DFT results

near-surface N out-diffusion in Ru(10$\bar{1}$0), the most weakly bound atom of an adsorbed layer of 4.3 N atoms/nm² (3 per cell), with the others left on the surface, from its most stable site 2.15 to 4.3 Å deep to that up to 2.15 Å deep / rev-vdW-DF2 (remark: not checked against measurements) / energy barrier for the entire pathway, neglecting zero-point vibrational energy 1.33 eV / zero-point vibrational energy (ZPVE) correction to the barrier height 0 eV / attempt frequency ν$_0$ (T = 300 °C) 5.9e+12 s⁻¹
a 3-atom Ta cluster on Pt(111) / r2SCAN+rVV10 (remark: this method missed its lab check; reactions weren't searched for, so a lower one may exist) / energy difference E(surface bonds broken) − E(lowest intact form) -4.02 eV
amorphous oxide with a metal composition of In:Ga:Zn = 2:3:1, Zn atom (bonded to 5 O; to 4 O without the defect; 2.46 Å from the defect) at interstitial H (charge -1; as a hydroxyl; nearest metals Ga at 2.3 Å, Zn at 2.5 Å, Zn at 2.8 Å, Ga at 2.9 Å and In at 2.9 Å) / r²SCAN (remark: such values missed their lab check; a learned potential made the glass; it may ionize in a larger cell; metals trap two of the electrons, and in HSE06 such forms are almost never as stable as charge +1) / ⁶⁷Zn quadrupole coupling constant (C_Q) 23.2 MHz / asymmetry parameter η of the electric field gradient tensor 0.58
wurtzite AlN (P63mc), B on Al's site next to Li on Al's site, charge -1, spin 1/2, about C1 symmetry, nucleus: Li with 3 N at 1.94 to 1.97 Å, part of the defect, 2.47 Å from the atom with the most spin / HSE06 / a$_{iso}$(⁷Li) -5.00 MHz / lithium-7 axial hyperfine parameter (A∥ − a$_{iso}$)/2 2.46 MHz / C$_Q$(⁷Li) -0.38 MHz / η$_Q$ 0.17 / Voronoi spin population of the atom 0.021 electrons / PAW-sphere p spin population of the atom 0.001 electrons
W atom inserted into amorphous GeS$_2$, mean over cells' lowest sites / DD-PBE0 on r2SCAN geometries (remark: not checked against measurements; a learned potential made the glass; the guest binds to a flaw of the glass in some cells; inside a band) / (4+/2+) defect level above the top of the valence band -0.48 eV
GaN, layered hexagonal, buckling suppressed by constraint, cation-site dopants Zn (25%) and W (8.33%), stress-free, one quasi-random Ga32Zn12W4N48 cell / r2SCAN+rVV10 / volume/cation 22.85 Å^3 / ratio of lattice constants c/a 1.418
gas-phase oxidative addition Ru(cymene) + HBr → RuH(cymene)Br, cymene: p-cymene / ωB97X-D3(BJ) / second reactant's reacting Br–H bond length 1.42 Å / Br-H Mayer BO (reacting bond, reactant 2) 0.99 / Hirshfeld partial charge on the Br atom of the second reactant -0.10 e
ferroelectric o-phase (Pca21) ZrO$_2$ (001) layer between two grounded W (110) contacts, 8 cation planes thick, bcc W strained to fit the film, abrupt single-domain model, polarization counted from cubic fluorite, with 1/2 O added and 1/2 H added for each outermost cation at its top interface, polarized away from the top interface / RPBE on r2SCAN+rVV10 geometries (remark: not checked against measurements) / out-of-plane electric field E$_{film}$ (negative if opposed to the polarization P) 2.6 MV/cm